Calculated properties

At the rev-vdW-DF2 level, atomic boron occupying a subsurface interstice of the stepped Rh(211) facet (1.4 B atoms/nm², most stable site 2.15 to 4.3 Å deep) shows a largest shift in a host atom's position of 0.19 Å and a host deformation energy of 0.78 eV.

According to HSE06-D3(BJ)//r2SCAN+rVV10, the etch reaction PbF2(s) + 2 C2H6(g) → Pb(C2H5)2(g) + 2 HF(g) of crystalline PbF<sub>2</sub> (Fm-3m) (remark: only r2SCAN+rVV10 has a lab check's verdict) has an overall reaction energy per removed atom of 5.36 eV.

At the rev-vdW-DF2 level, adsorbed WF<sub>6</sub> on the Si-terminated tetragonal-phase WSi<sub>2</sub>(112) slab with a preadsorbed CH<sub>3</sub> coverage of 4.8 nm⁻² (1.24 nm² cell) (remark: this method missed its lab check on clean surfaces) shows an adsorption energy E<sub>ads</sub> (negative = bound) of -0.48 eV.

According to rev-vdW-DF2, the reaction Al(CH3CH(CH2)CH3)(Me-amd)* → Al(Me-amd)* + CH3CH(CH2)CH3* on Al-terminated NiAl(100) (Me-amd: N,N'-dimethylacetamidinate) has an Al-C separation at the saddle point for the dissociating bond of 2.40 Å, a modulus of the imaginary harmonic frequency of the transition structure on a rigid slab of 491 cm-1 and a change in forward activation energy on including zero-point energy of -0.05 eV.

According to optB86b-vdW, a SnSSe (Se-Sn-S from the bottom) on PtSe<sub>2</sub> bilayer with the PtSe<sub>2</sub> layer on AbC and the SnSSe layer on BcA sites (sites lettered from the bottom, anions in capitals, strained to a common lattice) (remark: not checked against measurements) has an electrostatic potential jump from the vacuum below to the vacuum above of -305.5 mV, a rigid-layer shear mode frequency of 17.9 cm-1 and an ω<sub>LBM</sub> (rigid layers) of 29.8 cm-1.

According to harmonic transition-state theory on RPBE//rev-vdW-DF2, the NiSi<sub>2</sub>(111) surface reaction SiHCl<sub>3</sub>* → SiHCl<sub>2</sub>* + Cl* (Si-terminated slab, 15.6 at./nm² of preadsorbed Si) (1.15 nm² cell) (remark: the saddle is mainly another motion than the bond's breaking; the reactant is unbound in this method, so this means little) has a log10 of the forward rate constant in s⁻¹ at 200 °C of 3.3, a log10 of the forward rate constant in s⁻¹ at 300 °C of 4.9 and a log10 of the forward rate constant in s⁻¹ at 400 °C of 6.0.

According to HSE06, a near-interface Si vacancy in Si<sub>2</sub>N<sub>2</sub>O/Si(001) (3.5 Å into the Si from interface 2, at a site bonded to 4 Si) (remark: one site in one model) has a total spin magnetisation in charge state -2 of 0.00 Bohr magnetons and a minimum silicon–silicon separation across the vacancy in the -2 charge state of 2.57 Å.

At the rev-vdW-DF2 level, MoI4 adsorbed on Si-terminated Mo3Si(110) precovered with 7.4 Cl per nm² (1.35 nm² cell) (remark: this method missed its lab check on clean surfaces; the layer rearranges into a higher form than its reference, and a lower one may exist) shows an adsorption energy E<sub>ads</sub> (negative = bound) of -1.12 eV.

According to harmonic transition-state theory on RPBE//rev-vdW-DF2, dissociation of adsorbed Al(CH<sub>3</sub>)<sub>2</sub>Cl into Al(CH<sub>3</sub>)<sub>2</sub>* and Cl* on Al-terminated RuAl(100) bearing 1.9 PF<sub>3</sub> per nm² (1.07 nm² cell) (remark: an adsorbed state may be short-lived; may be too fast, as any rise to the separated fragments isn't counted) has a log10 of the forward rate constant in s⁻¹ at 200 °C of 8.8, a log10 of the forward rate constant in s⁻¹ at 300 °C of 9.5 and a log10 of the forward rate constant in s⁻¹ at 400 °C of 10.1.

According to RPBE//rev-vdW-DF2, SiCl<sub>4</sub>* → SiCl<sub>3</sub>* + Cl* on the Ni-terminated δ-Ni<sub>2</sub>Si(100) surface (b < a < c setting) with 13.4 Si/nm² preadsorbed (1.05 nm² cell) (remark: the saddle is mainly another motion than the bond's breaking; the reactant is unbound in this method, so this means little) has an activation barrier relative to the adsorbed reactant of 0.80 eV.

At the DD-RSH-CAM level, lithium at the magnesium position in ordered Mg<sub>0.5</sub>Zn<sub>0.5</sub>Se (P-4m2) (an ordered alloy) shows a d<sub>min</sub>(Li–Se), q = +1 of 2.35 Å and a displacement of Li from the lattice site in charge state +1 of 0.43 Å.

According to HSE06, a lithium–tungsten defect pair (Li<sub>Zn</sub>–W<sub>In</sub>) in InGaZnO<sub>4</sub> (P2/m) (Ga and Zn ordered in rows, charge 0, spin 1, on the In site with 6 O at a mean 2.19 Å, about C1 symmetry, nucleus: Ga with 5 O at 1.84 to 2.17 Å, 3.59 Å from the atom with the most spin) (remark: sensitive to the k-mesh) has a ⁶⁹Ga quadrupolar coupling constant C<sub>Q</sub> of 19.4 MHz, an electric field gradient asymmetry parameter of 0.76, a spin-up minus spin-down electron count in the atom's Voronoi cell of 0.002 electrons, a net s-electron spin within the atom's projector augmented-wave sphere of 0.001 electrons and a p-orbital spin population in the atom's PAW sphere of 0.001 electrons.

At the ωB97M-V//ωB97X-D3(BJ) level, the gas-phase protolysis Rh(MeCp)(chd) + HCOOH → Rh(HCOO)(chd) + MeCpH (MeCpH: 1-methylcyclopentadiene, chd: 1,3-cyclohexadiene) (remark: this method missed its lab check on activation energies) shows an activation enthalpy at 298 K relative to the separated reactants on the singlet surface of 112.6 kJ/mol.

At the HSE06 (relaxed in HSE06) level, Cl_O in amorphous Ga-Zn oxide (Ga:Zn = 1:1) (at an O site originally bonded to Ga at 1.85 Å, Ga at 1.89 Å, Zn at 1.97 Å) (remark: a learned potential made the glass; not checked against measurements; one site in one model) shows a Fermi level, counted upwards from the conduction band minimum, at which the ion takes two electrons and parts into a neutral O vacancy and a distant ion (charge +1) of -0.08 eV.

According to RPBE//rev-vdW-DF2, HCOO adsorbed on Mo(110) precovered with 1.1 PhMe per nm² (1.75 nm² cell) (remark: the same calculation in rev-vdW-DF2 missed its lab check on clean surfaces; the clean surface's cell may differ in width) has a change in adsorption energy relative to the clean surface (positive = weaker binding) of -0.03 eV.

At the HISS level, indium at the aluminum position in α-Al<sub>2</sub>O<sub>3</sub> (R-3c) (net spin 1 μB at charge -1 and 0 μB at charge -2) (remark: one charge is never the lowest (negative U)) shows a total mass-weighted distortion ΔQ (-1/-2) of 2.51 amu^½ Å and a maximum ionic displacement between the -1 and -2 charge states of 0.19 Å.

According to r2SCAN on r2SCAN+rVV10 geometries, the reaction Si-O + NH3 → Si-NH2 + H-O of one molecule with one Si-O bond in a-SiOₓ (x = 1.5, Si<sub>44</sub>O<sub>66</sub> model) (at one 1.62 Å bond picked as typical, with the attacked Si bonded to 3 O and 1 Si, and the leaving O to 2 Si at an angle of 150° to the bond) (remark: not checked against measurements; the glass is a bond-switching model) has a reactant complex energy with respect to the isolated molecule and the empty glass of -0.30 eV.

According to r2SCAN+rVV10, the reaction SH* → S* + H* (decomposition of an adsorbed fragment; the group's H moves to a surface As atom that is three or more bonds from its site, and its S atom bonds to a surface Al atom that is two bonds from its site) at two bonded surface atoms (Al-SH and As-H) on otherwise uncovered AlAs(110) (1.36 nm² cell) (remark: the saddle covers only part of the step) has a saddle-point distance R(H···As) of the bond formed in the reaction of 2.53 Å, a saddle-point distance R(S···Al) of the bond formed in the reaction of 3.04 Å and a TS bond length of the scissile S-H bond of 1.36 Å.

According to HSE06, the nitrogen-vacancy–fluorine complex near the interface of SiO<sub>2</sub>-capped polar GaN (3.9 Å into the GaN from interface 1, the Ga face, (0001), of GaN against SiO2) (remark: one site in one model; not checked against measurements) has a binding energy of F relative to a free F atom (positive if bound), charge state +2 before and after binding of 6.21 eV, a binding energy of F relative to a free F atom (positive if bound), charge state +1 before and after binding of 3.96 eV, a binding energy of F relative to a free F atom (positive if bound), charge state 0 before and after binding of 4.53 eV, a binding energy with respect to free atomic fluorine (positive if favorable) for a Fermi level at the GaN valence band edge of 5.64 eV, a BE w.r.t. free F atom (positive = bound, midgap E<sub>F</sub> in GaN) of 5.08 eV and a BE w.r.t. free F atom (positive = bound, E<sub>F</sub> at GaN CB edge) of 4.27 eV.

According to r2SCAN on r2SCAN+rVV10 geometries, a surface O atom (bonded to 2 H and Zn; donating 2 H bonds to O; 0.6 Å above the adsorbate-free surface's top heavy atom) beside reacted SiH4 (split into SiH3 (on O) and H (on Zn)) on hydroxylated wurtzite ZnO(0001), with 5.6 bridging OH per nm² (coverage 0.92 per nm²) (remark: the slab has an unscreened polarization field; other products may be lower) has an initial-state Bader charge of O (no core hole) of -1.35 e and a Bader charge on O in the core-hole state, including the charge of the hole of -0.90 e.

According to HSE06 on r2SCAN geometries, 2H-CdSe (P6₃mc) doped with Cl at 6.25% of the Se sites (1.1×10²¹ Cl per cm³) (periodic array of neutral dopants, at the undoped r2SCAN+rVV10 lattice, no spin-orbit coupling) (remark: not checked against measurements) has a Fermi level position above the CBM of 1.495 eV.

At the r2SCAN+rVV10 level, initially bare Co(0001), after adsorbing 9.5 H per nm² (0.63 nm² cell) shows a mean net atomic charge (Bader) before modification, surface Co that gains 2 added H neighbors of -0.02 e, an average Bader charge on surface Co atoms with 2 added H, after surface modification of 0.17 e, a mean Co–Co back-bond length before modification, for back bonds that stay intact, surface Co bonded to 2 of the added H of 2.442 Å and a mean d(Co–Co) of intact back bonds, post-modification, surface Co with 2 added H of 2.458 Å.

At the ωB97M-V//ωB97X-D3(BJ) level, the gas-phase protolysis WO2Cl2 + HN(CH3)2 → WO2(N(CH3)2)Cl + HCl (remark: this method missed its lab check on activation energies) shows an activation enthalpy at 298 K relative to the separated reactants on the singlet surface of 36.9 kJ/mol.

According to r2SCAN-D4/SMD//B3LYP-D4, the aqueous cleavage of the Si-N bond of SiF3-N(SiH3)2 (a cluster model of silicon nitride) by acid hydrolysis with H3O⁺ (no further explicit waters, etchant at 1 mol/L, associative path) (remark: this method missed its lab check; with so few waters the separated reactants lie too high, so the etchant seems too reactive) has a ΔG(separated reactants → reactant complex) at 25 °C of 30.2 kJ/mol, a relative Gibbs energy of TS1 (Si-O formation, 25 °C, separated reactants taken as zero) of 51.0 kJ/mol, a Gibbs energy of the addition intermediate at 25 °C measured from the isolated reactants of 16.6 kJ/mol, a relative Gibbs energy of TS2 (Si-N cleavage and H transfer, 25 °C, separated reactants = 0) of 90.0 kJ/mol and a Gibbs free energy of the product complex relative to the separated reactants at 25 °C of -45.6 kJ/mol.

At the optB86b-vdW on r2SCAN geometries level, dissolved Bi in HfB2 (P6/mmm) (rich limits set by the pure elements or spontaneous vacancies, ignoring other compounds) (remark: the same calculation in r2SCAN missed its lab check; may not be converged with the cell's size; this route is in doubt) shows a Q (V_Hf mechanism, equilibrium, Hf-rich, from the most stable site) of 10.10 eV and an equilibrium activation energy Q for diffusion via Hf vacancies in the B-rich limit, measured from its lowest-energy site of 6.97 eV.

According to rev-vdW-DF2//r2SCAN+rVV10, the removal of one surface atom as GaCl3(g) on pristine GaAs(110) after adsorption of 4.4 HCl/nm² (1.35 nm² cell) (remark: not checked against measurements; an upper bound) has an energy required for removal at the least strongly held site found, any ligands being taken from the surface of 3.11 eV.

At the PBEsol with a finer k-mesh on r2SCAN+rVV10 geometries level, a short-circuited metal-insulator-metal stack (metal: Mo(110), insulator: wurtzite Al<sub>0.67</sub>Sc<sub>0.33</sub>N(0001)) (8 cation planes thick, ordered alloy with zigzag chains of the rarer cation, bcc Mo strained to fit the film, abrupt single-domain model, with W in place of the metal of the electrode's first plane at its top interface, at the bottom electrode) (remark: the same calculation in r2SCAN+rVV10 missed its lab check; includes any change in the interface's bonding) shows a ΔΦ<sub>B</sub> for electrons (P away from electrode − P toward electrode) of -0.31 eV.

According to r2SCAN+rVV10, the etch step (*N)(*O)2SiF + HF(g) + HF(g) → (*N)(*O)SiF2 + *OH + HF(g) (HF breaking the Si-O back bond, with a second HF as the proton's relay) on amorphous Si<sub>2</sub>N<sub>2</sub>O surface bearing 1.7 NH<sub>2</sub> groups, 3.4 OH groups and 3.4 NH groups per square nanometer (at the Si that starts bonded to F at 1.59, O at 1.62, O at 1.62 and N at 1.70 Å, whose 1.62 Å bond breaks, 1.18 nm² cell) (remark: not checked against measurements; its edge-sharing tetrahedra may be unusually reactive; one patch of a glass that a learned potential made; one site of one small amorphous model; the surface is metastable, as it has a lower form) has a net energy change from isolated reactants to isolated products of -0.48 eV, an E(adsorbed products) − E(separated reactants) of -1.17 eV and a desorption energy E<sub>des</sub> of the volatile product of 0.69 eV.

According to DD-PBE0 on HSE06 geometries, a titanium–vacancy defect pair (Ti<sub>Hf</sub>–V<sub>O</sub>) in HfSiO<sub>4</sub> (I4<sub>1</sub>/amd) (charge -2, spin 1, about Cs symmetry, nucleus: Si with 3 O at 1.69 to 1.70 Å, 2.85 Å from the atom with the most spin) has a spin-up minus spin-down electron count in the atom's Voronoi cell of 0.044 electrons.

At the HSE06 level, V_O–H complex near the a-Al<sub>2</sub>O<sub>3</sub>/a-InGa<sub>3</sub>Zn<sub>2</sub>O<sub>8</sub> interface (1.2 Å into the amorphous Al2O3 from interface 1) (remark: one site in one model; one charge is only metastable; the defect moves or rebonds away from this site; this method missed its lab check) shows a +1/0 CTL referenced to the VBM of amorphous InGa<sub>3</sub>Zn<sub>2</sub>O<sub>8</sub> of 4.74 eV and a +1/-1 CTL referenced to the VBM of amorphous InGa<sub>3</sub>Zn<sub>2</sub>O<sub>8</sub> of 4.10 eV.

At the r2SCAN+rVV10 level, the reaction P=O + H2 → P(H)-OH of one molecule with one P=O bond in PSG with a cation fraction P/(P + Si) of 1/9 (model Si<sub>32</sub>P<sub>4</sub>O<sub>74</sub>) (at one 1.45 Å bond picked for a low transition state, with the attacked P bonded to 4 O, and the double bond's O to 1 P) (remark: the glass is a bond-switching model) shows a zero-point energy correction to the pre-reaction complex energy (relative to the free gas and the empty glass) of 0.12 eV and a ZPE correction to ΔE<sub>rxn</sub> (relative to the separated gas molecule and glass) of 0.31 eV.

According to DD-r2SCAN, a calcium–vacancy defect pair (Ca<sub>Ga</sub>–V<sub>Ga</sub>) in β-Ga<sub>2</sub>O<sub>3</sub> (on the Ga site with 4 O neighbours at a mean 1.84 Å and the Ga site with 4 O neighbours at a mean 1.84 Å, net spin 3 μB at charge +3 and 4 μB at charge +2) (remark: it has rearranged away from the named sites; the same atoms are lower as another defect; the spin is unsure; one charge is never the lowest (negative U); one vibration describes it poorly; the host also self-traps holes; such barriers missed their lab check, and real ones can be far lower) has a classical activation energy for hole capture at charge +2, from the CC diagram of 0.40 eV.